DFT results

## orthorhombic OsY3O7 in #20
r2SCAN results
main component Vzz of the EFG tensor at Os: 21.9 ×10²¹ V/m²
electric field gradient asymmetry η at the osmium nucleus: 0.52
absolute value of the nuclear quadrupole coupling constant of osmium: 455 MHz
highest zero-field quadrupole resonance frequency of the Os nuclei: 237 MHz

## tetragonal Au4Cu2Ca in #139
r2SCAN results
main component Vzz of the EFG tensor at Au: 19.4 ×10²¹ V/m²
electric field gradient asymmetry η at the gold nucleus: 0.24
absolute value of the nuclear quadrupole coupling constant of gold: 257 MHz
highest zero-field quadrupole resonance frequency of the Au nuclei: 130 MHz